Simulation summary

compound; functional; result
B(SC(C)C)3, 100 °C; PBE-D3; "saddle-point energy on oxide 0.56 eV; reaction energy E_rxn on the oxide substrate -0.22 eV; log10 of the oxide selectivity -3.35"
dimethylbis(dimethylamino)silane (200 °C); B3LYP-D3(BJ); "saddle-point energy on oxide 0.30 eV; reaction energy E_rxn on the oxide substrate -0.85 eV"